Calculated properties

* surface reaction cyclo[C(CH$_3$)(SiCl)CHCHCHCH](ads) → MeCp(ads) + SiCl(ads) on PtSi(011) with Si termination (b < a < c setting): harmonic transition-state theory on r2SCAN+rVV10//rev-vdW-DF2 (remark: the same calculation in rev-vdW-DF2 missed its lab check on barriers; the surface itself rearranges; no saddle, as the path falls straight to the products) decadic logarithm of the forward rate coefficient in s⁻¹ at 200 °C 4.7, decadic logarithm of the forward rate coefficient in s⁻¹ at 300 °C 6.4, decadic logarithm of the forward rate coefficient in s⁻¹ at 400 °C 7.6
* the MnP-type NiSi(010) / 3.5 N atoms per nm² / MnP-type NiSi(010) junction, listed from the bottom up, close-packed rows parallel: RPBE (remark: the same calculation in r2SCAN missed its lab check; an idealized interface; the parted faces rebuild) W$_{sep}$ at the weakest cut 2.08 J/m^2
* SiIOC(CH3)(CHC(CH3)(O)) adsorbed on Si-terminated MnP-type RhSi(011) (axes b < a < c): rev-vdW-DF2 adsorbate O–Si bond length 1.65 Å, adsorbate Si–I bond length 2.59 Å
* a Si dangling bond (backed by one Ge, one O and one Si) near the interface of SiO2 on Si0.5Ge0.5(001) strained to Si, 0.7 Å into the Si0.5Ge0.5 from interface 2, total charge 0, reaction: Si• + H2O → Si-OH + H: r2SCAN+rVV10 (remark: one path at one site in one model; the released atom ends up bonded, not free; not checked against measurements) energy of the initial state with respect to the neutral dangling bond plus free H$_2$O 0.56 eV, ΔE$_{TS}$ vs. DB⁰ + H$_2$O(g) 0.68 eV
* gas-phase dissociation TeH(OEt) → TeH + OEt: B2GP-PLYP-D3(BJ)//ωB97X-D3(BJ) (remark: not checked against measurements; a structure keeps a stray imaginary mode) bond dissociation energy D_0 2.02 eV
* freestanding (110)-oriented monoclinic HfO$_2$ (P21/c) thin film with a thickness of 8 cation layers, after replacement of 3 O with 3 NH per 38 Å² on each of the two surfaces: r2SCAN+rVV10 (remark: not checked against measurements; sensitive to the arrangement of H; the k-mesh can miss a band edge) ionisation energy (mean of both faces) 4.69 eV, electron affinity averaged over both surfaces 1.29 eV, calculated band gap (counting any surface states) 3.40 eV
* exchange reaction SiBr$_4$(g) + Al(CH$_3$)$_3$(g) → SiBr$_3$CH$_3$(g) + Al(CH$_3$)$_2$Br(g): ωB97X-D3(BJ) internuclear separation of the reacting Si–Br bond in the first reactant 2.18 Å, Mayer bond order of the first reactant's reacting silicon–bromine bond 1.26, first reactant's Hirshfeld charge on silicon 0.25 e, Al–C bond length (reacting bond, second reactant) 1.96 Å, Mayer bond order (MBO) of the reactive Al–C bond in the second reactant 1.05, Hirshfeld (stockholder) charge of aluminum in the second reactant 0.59 e
* Cu_i in amorphous Al$_2$SiO$_5$, net charge -1, Fermi energy at midgap, cell average over ground-state sites: r2SCAN+rVV10 on r2SCAN geometries (remark: not checked against measurements; a learned potential made the glass) solution energy referenced to bulk Cu 3.29 eV, E$_{sol}$ (ref. free Cu atom) -0.85 eV
* the gas-phase dissociation BFCl⁺ → BF⁺ + Cl: ωB97M-V//ωB97X-D3(BJ) (remark: not checked against measurements) dissociation energy D_0 6.11 eV
* clean, flat fcc Cu(322) surface, 1×1 lateral periodicity: r2SCAN + Boltzmann transport (remark: this method missed its lab check) 1 − p, with p the Fuchs specularity parameter (0 for specular reflection) 0.364, Δρ·d per surface, thick-film limit, averaged over current directions 4.26 μΩ cm nm, Δρ·d per surface, thick-film limit, I ∥ [01$\bar{1}$] 3.23 μΩ cm nm, Δρ·d per surface, thick-film limit, I ∥ [4$\bar{3}$$\bar{3}$] 5.29 μΩ cm nm, drift-momentum loss fraction 1 − p on electron scattering, as calculated before relaxation (specular = 0) 0.369, thickness-normalised excess resistivity Δρ·d for one surface of a thick film, 100% diffuse scattering 11.72 μΩ cm nm
* AlP in F-43m, Tl on Al's site at the intrinsic stacking fault on (111), charge 0, relative to its site in the bulk: HSE06 on r2SCAN geometries (VASP) (remark: not checked against measurements) relative energy of the site with local hexagonal stacking 0.4 Å from the fault midplane on the cation-face side -0.006 eV, relative defect energy ΔE at a hexagonal (h) site 2.8 Å from the fault mid-plane towards the anion-polar face -0.020 eV
* monoclinic HfZrO$_4$ in P2$_1$, Na-for-Zr substitution (NaZr), alloy with ordered site occupancies: r2SCAN with HSE06 band edges + a polaron self-interaction correction (remark: a charge may not be stable; such peaks were too low in GaN) PL band maximum ħω_max for radiative capture of a CBM electron in charge state -2 3.05 eV
* reaction 2 Al(C2H5)3(g) + 1/2 [Cu(Me-amd)]2(g) → CuAl2(s) + CH3CHNCH3(g) + 6 C2H4(g) + HCN(g) + 7/2 H2(g), Me-amd: N,N'-dimethylacetamidinate: r2SCAN+rVV10//rev-vdW-DF2 (remark: this method missed its lab check, putting depositions too far uphill) electronic contribution to the reaction energy 6.93 eV, Gibbs reaction energy at 200 °C, all gases at 1 bar each 0.09 eV, Gibbs reaction energy at 300 °C, all gases at 1 bar each -1.11 eV, Gibbs reaction energy at 400 °C, all gases at 1 bar each -2.30 eV
* amorphous SiO2 with 4.1 F per nm², etch step (*O)2SiF2 + CF2(g) → (*O)SiF2-CF2-*O (CF2 inserting into the Si-O back bond), at a site with one Si that starts bonded to F at 1.56, F at 1.58, O at 1.60 and O at 1.61 Å, whose 1.61 Å bond breaks, 1.45 nm² cell: transition-state theory on RPBE//r2SCAN+rVV10 (remark: r2SCAN+rVV10 missed its lab check on barriers; one patch of a glass that a learned potential made; one site of one small amorphous model; the surface is metastable, as it has a lower form) log₁₀ of the barrier-crossing rate (s⁻¹ per free site) from the gas phase at 25 °C and 1 Torr -14.5, log₁₀ of the barrier-crossing rate (s⁻¹ per free site) from the gas phase at 250 °C and 1 Torr -7.9, log₁₀ of the barrier-crossing rate (s⁻¹ per free site) from the gas phase at 600 °C and 1 Torr -4.3
* the gas-phase dissociative electron attachment e⁻ + AlCl2(PH3) → AlCl(PH3) + Cl⁻: B2GP-PLYP-D3(BJ)//ωB97X-D3(BJ) (remark: not checked against measurements) thermochemical threshold at 0 K -0.09 eV
* polar o-ZrO$_2$ with 12.5% of the cations replaced by Sn, no applied stress, Zr$_{28}$Sn$_4$O$_{64}$ quasirandom supercell (one configuration), homogeneous reversal via polar-spacer layer interchange: r2SCAN+rVV10 (remark: not checked against measurements; another path to the same state is lower) polarization switching barrier 58.0 meV per formula unit
* gas-phase reaction SnCl3(NiPr2) → SnCl3(NHiPr) + propene: ωB97M-V//PBE0-D3(BJ) (remark: not checked against measurements) ΔH‡_298K for a single step 288.9 kJ mol⁻¹, activation Gibbs energy ΔG‡ at 298 K and 1 bar for a single step 290 kJ mol⁻¹, activation Gibbs energy ΔG‡ at 500 K and 1 bar for a single step 290 kJ mol⁻¹, activation Gibbs energy ΔG‡ at 700 K and 1 bar for a single step 291 kJ mol⁻¹
* bare Ru(0001), reaction Ti(NMe2)4 → Ti(NMe2)3* + NMe2* (Ti(NMe2)4 = tetrakis(dimethylamido)titanium), 1.01 nm² cell, gas at 10 Pa: transition-state theory on r2SCAN+rVV10 (remark: this method missed its lab check on sticking probabilities; crowded by its periodic images; with estimated vibrations) log10 of the prefactor of the reaction from the adsorbed state in s⁻¹ at 250 °C 13.1, log10 of the surface reaction rate constant relative to the adsorbed state, k in s⁻¹, T = 250 °C 6.3
* tetragonal In in I4/mmm: r2SCAN+SOC (remark: not checked against measurements) ballistic-limit conductance per cross-sectional area, current crossing the (001) plane 1.06 ×10¹⁵ S/m², ballistic-limit conductance per cross-sectional area, current crossing the (100) plane 0.946 ×10¹⁵ S/m², ballistic-limit conductance per cross-sectional area, current crossing the (110) plane 1.02 ×10¹⁵ S/m², ballistic-limit conductance per cross-sectional area, current crossing the (101) plane 0.997 ×10¹⁵ S/m², ballistic-limit conductance per cross-sectional area, current crossing the (111) plane 1.00 ×10¹⁵ S/m², ballistic conductance per area, mean over all planes 0.998 ×10¹⁵ S/m²
* the gas-phase dissociation TeH(OEt) → Te(OEt) + H: ωB97M-V//ωB97X-D3(BJ) (remark: not checked against measurements) bond dissociation energy D_0 2.60 eV
* vacancy-compensated 12.5 cation% La-doped HfO$_2$ in the polar Pca21 structure (3.12% of O sites vacant, dopants grouped on neighbouring cation sites), fully relaxed Hf$_{28}$La$_4$O$_{62}$ supercell: DFT-r2SCAN (remark: not checked against measurements; the polar phase is strongly distorted) unit-cell edge length a 5.266 Å, lattice constant b 5.127 Å, cell parameter c 5.179 Å
* formation of the MoOBr$_3$⁺/Br⁻ ion pair in electron collisions with free MoOBr$_4$ molecules: B2GP-PLYP-D3(BJ)//ωB97X-D3(BJ) (remark: not checked against measurements) thermochemical threshold at 0 K 6.40 eV
* clean (100) facet of the cubic polymorph of TaN (distorted structure), reacted ClF3 (split into Cl (on Ta) and 3 × F (on Ta)), θ = 0.65 nm⁻²: r2SCAN on r2SCAN+rVV10 geometries (remark: the thin slab distorts; the surface is metastable, as it has a lower form; other products may be lower) surface work function in the presence of the adsorbate 4.50 eV
* a 3-layer stack of BN in Ab Ca Ac stacking, sites lettered from the bottom, anions in capitals: r2SCAN+rVV10 (remark: not checked against measurements) VBM relative to the vacuum level above (at 0.95 of the way from Γ to K) -6.092 eV, layer-resolved VBM weight (layer 1, numbered bottom to top) 1 %, layer-resolved VBM weight (layer 2, numbered bottom to top) 39 %, layer-resolved VBM weight (layer 3, numbered bottom to top) 59 %, E$_{CBM}$ at M w.r.t. the vacuum above the top surface -1.116 eV, CBM weight on layer 1 from the bottom 30 %
* Pt (111), bare, reaction HfCl4 → HfCl3* + Cl*, 1.07 nm² surface unit cell, gas-phase pressure of 10 Pa: transition-state theory on optB88-vdW//r2SCAN+rVV10 (remark: r2SCAN+rVV10 missed its lab check on sticking probabilities; its electronic state is in doubt; the product can fall back, so it assumes a further step that takes 1 s) log10 of the net rate per site in s⁻¹ at 150 °C, for this reaction in the absence of competing ones 0.3, log10 of the net rate per site in s⁻¹ at 250 °C, for this reaction in the absence of competing ones 0.4, log10 of the net rate per site in s⁻¹ at 350 °C, for this reaction in the absence of competing ones -1.1, log10 of the net rate per site in s⁻¹ at 450 °C, for this reaction in the absence of competing ones -2.6
* adlayer of WCp on W(110), slab area 1.78 × 10⁻¹⁴ cm² per cell: rev-vdW-DF2 (remark: not checked against measurements; at best metastable in rev-vdW-DF2) E$_{form}$ per adsorbate (mean, 4.5 nm⁻², reference states W(s), CH$_4$(g), H$_2$(g)) 5.06 eV
* otherwise uncovered silicon (001) surface with 2×1 periodicity, reaction AsH2* → AsH* + H* (decomposition of an adsorbed fragment; the group's H moves to a surface Si atom that is bonded to its site, and its As atom bonds to a surface Si atom that is bonded to its site) at neighbouring atoms of two dimers in one row (Si-AsH2 and Si-H), slab model with a 2.36 nm² lateral cell: transition-state theory on RPBE//r2SCAN+rVV10 (remark: r2SCAN+rVV10 missed its lab check on barriers; a state with two lone dangling bonds may have a lower, spin-polarized form; the reference surface isn't in its lowest form) log10 of k in 1/s for the activated step at a temperature of 400 °C 10.0, log10 of k in 1/s for the activated step at a temperature of 600 °C 10.5, log10 of k in 1/s for the activated step at a temperature of 800 °C 10.9, log10 of k in 1/s for the activated step at a temperature of 1000 °C 11.1
* 4H-SiC, Er-for-Si substitution (ErSi), 4H polytype, quasicubic silicon site, -1 charge state, defect density 1 × 10²⁰ cm⁻³, without phonon-electron scattering, orientational average: PBEsol (partly with r2SCAN force constants) + T-matrix and Boltzmann transport (remark: the same calculation in r2SCAN missed its lab check on dopants that give free carriers; the defect's scattering is probably a little low; from a small supercell, whose images affect the defect strongly) phonon thermal conductivity at 200 K 165 W/(m K), phonon thermal conductivity at 400 K 103 W/(m K), phonon thermal conductivity at 600 K 76.8 W/(m K)
* missing germanium atom near the interface of pseudomorphic Si$_{0.5}$Ge$_{0.5}$ on Si(001), at a depth of 0.7 Å in the Si$_{0.5}$Ge$_{0.5}$ from interface 1, with 1 Ge + 3 Si as nearest neighbors: DFT-r2SCAN (remark: one site in one model; shallow levels aren't counted; a nearby site is lower; a lower state of another sort isn't counted; includes a wider rearrangement of the stack) preferred charge state in the p-type limit (Fermi level at the Si$_{0.5}$Ge$_{0.5}$ VBM) 0.00 e, most stable defect charge when the Fermi energy is at the bottom of the Si$_{0.5}$Ge$_{0.5}$ conduction band -2 e
* interstitial hydrogen in amorphous indium gallium zinc oxide (In:Ga:Zn = 2:3:1), 174-atom cell, configuration 6: HSE06 + transition-state theory with r2SCAN prefactors (remark: a learned potential made the glass; the activation energy is too high, to judge by measurements) Arrhenius activation energy of the defect diffusivity (q = +1, 100–400 °C) 1.31 eV, common logarithm of the pre-exponential diffusion constant D₀ in cm² s⁻¹, charge state +1, 100 to 400 °C -2.4
* TaSi2 in P6222, Li migration by the vacancy mechanism, on Si's site, paired with a vacancy of Si: PBEsol on r2SCAN geometries (remark: the same calculation in r2SCAN missed its lab check; a lower, disordered structure isn't counted) diffusion activation energy at constant vacancy concentration 0.82 eV
* Ni(H$_2$NSO$_3$)(H$_2$O)$_5$⁺ (aq), octahedral, triplet, ligand bound by 1 amide N; ligand, in any protonation state: sulfamate: ωB97M-V/SMD//B3LYP-D4 with no outer waters (remark: a structure keeps a stray imaginary mode) IAO-derived charge on the nickel atom 1.39 e, H$_2$NSO$_3$ ligand group charge from intrinsic atomic orbital analysis -0.76 e, mean IAO fragment charge per aquo ligand 0.07 e, charge of the most positive hydrogen atom in the intrinsic atomic orbital basis 0.435 e, spin population at the Ni center 1.77